{"formula": "SnGe₆Si", "sg": "P3m1", "case": "aluminum atom occupying a tin lattice site (AlSn), 1/4 substitution", "xc": "PET-OMAD-S (machine-learned potential)", "substitutional energy [eV]": -0.1}
{"formula": "Sn2GeSi3N8", "sg": "Pm", "case": "Al substituting for Si (site 3 of 3), 1 in 6", "xc": "MACE-MPA-0 (machine-learned potential)", "substitutional energy [eV]": 0.4}
{"formula": "Ruddlesden–Popper Sr3Ti2O7", "sg": "I4/mmm", "case": "Ca substituting for Sr (12-fold site), 1 in 6", "xc": "DFT-PBEsol", "remark": "doubtful: it includes the strain energy of another functional's geometry", "substitutional energy [eV]": 0.5}
{"formula": "Be2Al3GaO8", "sg": "Pm", "case": "Ge substituting for Al (site 2 of 3), 1 in 9", "xc": "PET-OMat-S (machine-learned potential)", "substitutional energy [eV]": 4.7}
{"formula": "Ti₂AlN", "sg": "P6₃/mmc", "case": "boron atom occupying a nitrogen lattice site (BN), 1/8 substitution", "xc": "DFT-PBE", "remark": "doubtful: it includes the strain energy of another functional's geometry", "substitutional energy [eV]": 2.7}
{"formula": "Sc3AlN4", "sg": "Cmmm", "case": "S substituting for N (next to 1 Al and 5 Sc), 1 in 16", "xc": "DFT-r2SCAN", "substitutional energy [eV]": 2.1}
{"formula": "PbGe", "sg": "P3m1", "case": "Ag substituting for Pb (site 1 of 3), 1 in 12", "xc": "DFT-PBEsol", "substitutional energy [eV]": 0.5}
{"formula": "InSb₃Te₆", "case": "arsenic atom occupying a tellurium lattice site (AsTe) (site 5 of 6) in a sheet, 1/12 substitution", "xc": "DFT (LDA)", "remark": "doubtful: it includes the strain energy of another functional's geometry", "substitutional energy [eV]": 0.7}
{"formula": "HfZrTi₂Si₈", "sg": "Cm", "case": "vanadium atom occupying a titanium lattice site, 1/4 substitution", "xc": "MACE-MPA-0 (machine-learned potential)", "substitutional energy [eV]": 1.1}
{"formula": "HfTiC₂", "sg": "R3̄m", "case": "niobium atom occupying a titanium lattice site (NbTi), 1/7 substitution", "xc": "DFT-PBE", "substitutional energy [eV]": 0.1}
{"formula": "In₂AlAsSb₂", "sg": "P3m1", "case": "zinc atom occupying an aluminum lattice site (ZnAl), 1/4 substitution", "xc": "DFT-PBE", "substitutional energy [eV]": 0.3}
{"formula": "VCoSb", "sg": "F-43m", "case": "W substituting for V, 1 in 8", "xc": "vdW-DF-cx", "remark": "doubtful: it includes the strain energy of another functional's geometry", "substitutional energy [eV]": 1.4}
{"formula": "W₃MoSi₈", "sg": "Pmmm", "case": "germanium atom occupying a silicon lattice site (GeSi) (next to 5 Si and 5 W), 1/16 substitution", "xc": "DFT-PBE", "substitutional energy [eV]": 0.8}
{"formula": "CaBe₂Ge₂", "sg": "Cmme", "case": "gallium atom occupying a germanium lattice site (GaGe) (5-fold site), 1/12 substitution", "xc": "PET-OMAD-S (machine-learned potential)", "substitutional energy [eV]": 0.6}
{"formula": "MgZn3S2Se2", "sg": "P3m1", "case": "Cd substituting for Zn (next to 4 Se), 1 in 12", "xc": "MACE-MPA-0+D3(BJ) (machine-learned potential)", "substitutional energy [eV]": 0.4}
{"formula": "AlGa₃P₄", "sg": "P4̄3m", "case": "iron atom occupying an aluminum lattice site (FeAl), 1/4 substitution", "xc": "PET-OMat-S+D3(BJ) (machine-learned potential)", "substitutional energy [eV]": 1.9}
{"formula": "Nb₂CSn MAX phase", "case": "boron atom occupying a carbon lattice site (BC), 1/8 substitution", "xc": "DFT-r2SCAN", "substitutional energy [eV]": 0.1}
{"formula": "LiZnP", "sg": "F-43m", "case": "Mg substituting for Li, 1 in 16", "xc": "DFT-PBEsol", "substitutional energy [eV]": 1.7}
{"formula": "PdZnAl₄", "sg": "R3̄m", "case": "gallium atom occupying a zinc lattice site (GaZn), 1/4 substitution", "xc": "DFT-PBEsol", "substitutional energy [eV]": -0.1}
{"formula": "HfZrCN", "sg": "P3m1", "case": "titanium atom occupying a hafnium lattice site (TiHf), 1/9 substitution", "xc": "DFT-PBEsol", "substitutional energy [eV]": 0.6}
{"formula": "cubic strontium disilicide", "case": "lead atom occupying a silicon lattice site (PbSi), 1/16 substitution", "xc": "DFT-PBEsol", "substitutional energy [eV]": 0.8}
{"formula": "GeSi₉", "sg": "Cm", "case": "phosphorus atom occupying a silicon lattice site (PSi) (site 3 of 9), 1/27 substitution", "xc": "TPSS", "remark": "doubtful: it includes the strain energy of another functional's geometry", "substitutional energy [eV]": 0.4}
{"formula": "Ti₂HfCN₂", "sg": "P3̄m1", "case": "molybdenum atom occupying a titanium lattice site (MoTi), 1/8 substitution", "xc": "WC", "remark": "doubtful: it includes the strain energy of another functional's geometry", "substitutional energy [eV]": 2.2}
{"formula": "CdHgTe₂", "sg": "P3m1", "case": "gallium atom occupying a mercury lattice site (GaHg), 1/9 substitution", "xc": "PBE+D3", "remark": "doubtful: it includes the strain energy of another functional's geometry", "substitutional energy [eV]": -0.1}
{"formula": "hafnium titanate (HfTiO₄)", "sg": "Pmma", "case": "niobium atom occupying a titanium lattice site (NbTi), 1/4 substitution", "xc": "DFT-PBE", "substitutional energy [eV]": 1.3}
{"formula": "Ga₂TeSe", "sg": "R3m", "case": "chlorine atom occupying a selenium lattice site (ClSe), biaxially strained by -1.2% in the ordered crystal's own (0001) plane, 1 out of 7", "xc": "DFT (LDA)", "remark": "doubtful: it includes the strain energy of another functional's geometry", "substitutional energy [eV]": 0.4}
{"formula": "Cd2SSe", "sg": "P4/mmm", "case": "I substituting for S, 1 in 8", "xc": "r²SCAN+SOC", "remark": "doubtful: it includes the strain energy of another functional's geometry", "substitutional energy [eV]": 0.6}
{"formula": "Na₂CuTiS₄", "sg": "P6̄m2", "case": "tantalum atom occupying a titanium lattice site (TaTi), 1/4 substitution", "xc": "DFT-PBEsol", "substitutional energy [eV]": 0.6}
{"formula": "Ga₃Al₂As₅", "sg": "Cm", "case": "cadmium atom occupying a gallium lattice site (CdGa) (site 1 of 3), 1/9 substitution", "xc": "MACE-MPA-0+D3(BJ) (machine-learned potential)", "substitutional energy [eV]": 1.0}
{"formula": "Hg2STe", "sg": "R3m", "case": "Bi substituting for Te, 1 in 7", "xc": "LAK", "remark": "doubtful: it includes the strain energy of another functional's geometry", "substitutional energy [eV]": 1.3}
{"formula": "Cu4InGa3O8", "sg": "P2/m", "case": "Hg substituting for Cu (site 1 of 2), 1 in 8", "xc": "r²SCAN+D3(BJ)", "substitutional energy [eV]": 1.7}
{"formula": "TiSnS4", "sg": "P3m1", "case": "Sb substituting for Sn, 1 in 4", "xc": "r²SCAN+rVV10", "remark": "doubtful: it includes the strain energy of another functional's geometry", "substitutional energy [eV]": 1.3}